Simulation summary

| Formula | Space group | Case | Functional | Relative energy taking the C222 atomic ordering with 67% unlike-species pairs as zero [meV/atom] |
|---|---|---|---|---|
| TiSi2O6 | C222 | P2 order with 33% unlike pairs | DFT-LDA | 10.79 |